DFT results

| Crystal | Case | Method | Remark | ¹⁷O quadrupolar coupling constant C_Q [MHz] | Quadrupolar asymmetry |
|---|---|---|---|---|---|
| amorphous InGaZnO4 with a low mass density of 5.53 g cm⁻³ | O atom (bonded to 1 In, 1 Ga and 1 Zn at 1.94 to 2.19 Å), defect-free, quenched sample 2 | DFT-r2SCAN | such values missed their lab check; a learned potential made the glass | -3.67 | 0.80 |